DFT results

r2SCAN run on AuLiCuPSe4 [#82] (remark: without LO-TO splitting) finished: maximum zone-center phonon frequency (no LO-TO splitting) = 383 cm⁻¹
PET-MAD-S 1.6 (machine-learned potential) run on Mg4ZnO5 [#166], at 6 GPa finished: mean phonon thermal conductivity κph at a temperature of 300 K = 18.59 W/m·K, κ_lat ⊥ c at room temperature = 22.44 W/m·K, lattice thermal conductivity κL along c at room temperature = 10.89 W/m·K, average lattice thermal conductivity of the isotopically pure crystal at room temperature = 19.96 W/m·K
PBEsol run on Na2LiInBr2Cl4 [P1], +0.8% uniaxial strain along [100] finished: static relative permittivity = 6.7
r2SCAN-L run on Cs2RbWF6 [#225] finished: mean atomic volume = 20.6 Å³/atom
r2SCAN run on Cd3S2Se [#36] finished: average high-frequency dielectric constant = 5.726, static refractive index n(0) averaged over directions = 2.393
PBEsol run on LiScCu4 [#216] finished: lowest q = 0 optical phonon frequency ν_opt (minus sign if imaginary) = 112.8 cm⁻¹
HSE06 run on AgIrS2 [#164] finished: mean atomic volume = 17.6 Å³/atom
vdW-DF3-opt2 run on MgY3O [#221] finished: lowest q = 0 optical phonon frequency ν_opt (minus sign if imaginary) = 125.3 cm⁻¹
DD-PBE0 run on RbCdBiI6 [#149], at 6 GPa finished: calculated VBM–CBM gap = 3.64 eV
r2SCAN run on BaMgIn3 [I4mm] finished: electron-phonon resistivity at 300 K = 35.2 micro-ohm cm
CAM-B3LYP run on Ba2TiSnO6 [#225], at 1.5 GPa finished: calculated smallest direct gap = 7.969 eV
HSEsol run on FrPtH2 [#63] (remark: without LO-TO splitting) finished: maximum zone-center phonon frequency (no LO-TO splitting) = 1654 cm⁻¹